Computed values

| compound | space group | system | theory | result |
|---|---|---|---|---|
| Ba2Y2O5 | Pbam | temperature: 300, mass of: Ba, mass: 300.0 | Boltzmann equation in r2SCAN, with Ba's mass set to 300 | share of the lattice thermal conductivity that is tunnelling between modes at 300 K by the Boltzmann equation in r2SCAN, with one element's mass changed 12.80 %; share of the heat-carrying phonons' scattering that is by four-phonon collisions at 300 K by the Boltzmann equation in r2SCAN, with one element's mass changed 9.8 %; free path beyond which half of the heat is carried at 300 K by the Boltzmann equation in r2SCAN, with one element's mass changed 36.9 nm; lattice thermal conductivity along a at 300 K by the Boltzmann equation in r2SCAN, with one element's mass changed 2.65 W/(m K); lattice thermal conductivity along b at 300 K by the Boltzmann equation in r2SCAN, with one element's mass changed 2.23 W/(m K); lattice thermal conductivity along c at 300 K by the Boltzmann equation in r2SCAN, with one element's mass changed 2.72 W/(m K) |
| Ba3 Bi2 Nb1 O9 | C2/m, monoclinic | - | r²SCAN | electronic permittivity by r2SCAN 6.27 |